Calculated properties

L12 Ni3Fe (space group Pm-3m), neutral Ni vacancy, 32-atom cell / LDA / spin polarisation of the electronic states near the Fermi level: -49.12 % / net spin magnetisation per cell: 36.07 μB / largest on-site spin moment: 2.750 μB
Fe4Ni (space group I4/mmm, No. 139), (001) facet, 7.1 Å film / PBE / spin polarisation of the electronic states near the Fermi level: -77.10 % / largest on-site spin moment: 2.875 μB